An O atom (bonded to 1 Ga and 2 Zn; 2.76 Å from the defect) at an O vacancy (charge +2; the missing O was bonded to 1 In and 3 Zn; nearest metals In at 2.2 Å, Zn at 2.3 Å, Zn at 2.4 Å, Zn at 2.5 Å and Ga at 3.6 Å) in low-density a-InGaZnO4 (ρ = 5.24 g/cm³) was studied in r²SCAN (remark: such values missed their lab check; a learned potential made the glass; includes a lasting rearrangement of the glass), where its ¹⁷O quadrupole coupling C_Q (eQV_zz/h) equals 6.04 MHz and its EFG asymmetry parameter η equals 0.30.